First-principles data

Cr₂(CN₂)₃ in R3̄c / r2SCAN / magnetization M 0.55 μB/atom
Fe₁₁O₁₆ in Cc / r²SCAN+U / shear modulus G 64 GPa / Young's modulus (Y) 170 GPa
Fe3AlN4 in P-43m / r²SCAN, by a search for non-collinear orders / total magnetization from a noncollinear calculation 0.00 μB per formula unit
TlSb in F4̄3m / G₀W₀@HSE06 with spin-orbit coupling / E_inv (G0W0, negative for inverted bands) -1.90 eV / class margin from G₀W₀ quasiparticle energies 1.06 eV / lasting inversion energy E_inv at the G_0W_0 level -1.06 eV